Calculated properties

[r²SCAN] MgRb2Se4Sn (I-4, no. 82): static dielectric constant = 9.4
[r²SCAN] Ba2CaNa3P2Sb (Amm2, no. 38): static dielectric constant = 21.9
[r²SCAN] ordered Cs0.5Rb0.5LiZnS2 (C2, no. 5): static dielectric constant = 9.1
[GGA-PBEsol] Cs2GeHgSe4 (I-42m, no. 121), uniaxial [110] strain of -3.6%: static dielectric constant = 10.0
[GGA-PBEsol] Li2AgAsS4 (I-42m), +4.5% biaxial strain in the (100) plane: static dielectric constant = 8.9
[GGA-PBEsol] AsBCa3O3 (P63/mmc, no. 194): static dielectric constant = 14.3
[GGA-PBEsol] BaHfLa2O6 (R3, no. 146): static dielectric constant = 19.7
[r²SCAN] ordered Cs0.5Rb0.5AgSe (P4mm, no. 99) (remark: doubtful): static dielectric constant = 12.5
[r²SCAN] ordered Al0.8Ga0.2N (Immm, no. 71): static dielectric constant = 21.6
[r2SCAN+D3(BJ)-ATM] Al4InP3Se3 (Pmm2, no. 25): static dielectric constant = 9.2
[BLYP] AsB2P (P-4m2, no. 115), periodic 1/1 multilayer: static dielectric constant = 9.3
[GGA-PBEsol] cubic CaO3Si perovskite (Pm-3m, no. 221), +1.5% equibiaxial strain in (110): static dielectric constant = 25.5 [experiment: unstrained CaO3Si (wollastonite, P-1): static permittivity 6.57 (60 Hz, 250 mesh powder in liquid, powder in dielectric liquid)]
[r²SCAN] CsSrI3 (Cmcm): static dielectric constant = 6.1
[GGA-PBEsol] TiSiC2 (P63mc) (remark: doubtful): static dielectric constant = 24.4
[r2SCAN+D3(BJ)] BaBiFMg (P4/nmm, no. 129), -1% equibiaxial strain in (001): static dielectric constant = 14.3
[r2SCAN+D3(BJ)] CsNa2NbO4 (I-42m, no. 121), at the lattice parameters of Na2TlNbO4: static dielectric constant = 6.0
[r²SCAN] ordered Mg0.5Zn0.5SiAs2 (Pc, no. 7): static dielectric constant = 11.6
[GGA-PBEsol] InS4Sb (I-4, no. 82): static dielectric constant = 11.0
[GGA-PBEsol] RbO2Cl (Cmcm): static dielectric constant = 6.7
[r²SCAN] ordered Ba0.5Sr0.5S0.5Te0.5 (R3m, no. 160): static dielectric constant = 11.9
[r²SCAN] AlAsHNa (P63mc, no. 186), at a pressure of 9 GPa: static dielectric constant = 8.5
[GGA-PBEsol] Cd2HfO6Sn (R3, no. 146), +3% equibiaxial strain in (0001): static dielectric constant = 29.3
[GGA-PBEsol] KSe2Y (C2/m, no. 12) (remark: doubtful: it relaxed to a cell whose proportions differ from the given one's by over 8%): static dielectric constant = 12.8
[GGA-PBEsol] In3N4Y (P-43m, no. 215) (remark: doubtful): static dielectric constant = 13.2
[GGA-PBEsol] SrLu2O4 (Fd-3m): static dielectric constant = 14.6
[GGA-PBEsol] LaNbO4 (I41/a), +3% uniaxial strain along [001]: static dielectric constant = 17.8 [experiment: unstrained LaNbO4 (C2/c): static permittivity 19.3 (ceramic, microwave frequency)]
[GGA-PBEsol] Ge2HfO8Pb (Cmmm, no. 65) (remark: doubtful): static dielectric constant = 19.2
[GGA-PBEsol] K2NaNbSe4 (I-42m, no. 121): static dielectric constant = 9.7
[GGA-PBEsol] LiS2Y (I41/amd, no. 141), -1.6% equibiaxial strain in (001): static dielectric constant = 20.9
[GGA-PBEsol] HKS (P21/m, no. 11), +2.4% equibiaxial strain in (001): static dielectric constant = 7.5
[GGA-PBEsol] BO4V (I41/amd, no. 141) (remark: doubtful): static dielectric constant = 24.7
[r²SCAN] 15R-SZn (R3m, no. 160), uniaxial [11-20] strain of +1.2%: static dielectric constant = 8.5 [experiment: unstrained SZn (phase not stated): static permittivity 8.7]